DFT results

compound; space group; system; functional; distance from the As atom to its nearest neighbour, Se (charge +3) [Å]; displacement of the As atom from the lattice site (charge +3) [Å]; distance from the As atom to its nearest neighbour, Se (charge +2) [Å]; displacement of the As atom from the lattice site (charge +2) [Å]; distance from the As atom to its nearest neighbour, Se (charge +1) [Å]; displacement of the As atom from the lattice site (charge +1) [Å]
MgZn7Se8; F-43m; As on Mg's site, an ordered alloy; DD-RSH-CAM; 2.36; 0.01; 2.46; 0.01; 2.52; 0.07